First-principles data

At the a photodiode's simulation (drift-diffusion, with HSE06's gap and carriers and r2SCAN's spectrum) level, hexagonal CeBaN2 in P63/mmc shows a product of 3 dB bandwidth and QE of 0.00 GHz and a QE at 850 nm of 0.00 %.
According to a photodiode's simulation (drift-diffusion, with HSE06's gap and AMSET on r2SCAN's bands), beta-gallium(II) sulfide in P63/mmc has a product of 3 dB bandwidth and QE of 0.00 GHz and a QE at 530 nm of 0.00 %.
According to a photodiode's simulation (drift-diffusion, with HSE06's gap and carriers and r2SCAN's spectrum), tetragonal Ga2ZnSiAs4 in I-42m has a product of 3 dB bandwidth and QE of 0.00 GHz and a QE at 850 nm of 0.00 %.